Computed values

Q: What does rev-vdW-DF2 give for the band of the O-H stretch of weakly hydrogen-bonded OH bonded to Hf and Si (mixed with the O-H stretch of hydrogen-bonded OH bonded to Si; one mode per cell) at the reacting site after the step O-HfCl3* + HCOOH → O-HfCl2(O2CH)* + HCl (earlier: HfCl4 binds at O-H and loses Cl as HCl) on hydroxylated α-cristobalite SiO2(101) (single silanols, 4.9 OH/nm²) (1.6 nm² surface cell) (remark: the product may have lower forms)?
A: The mean internuclear distance r of the bonds taking part in the stretch is 0.986 Å.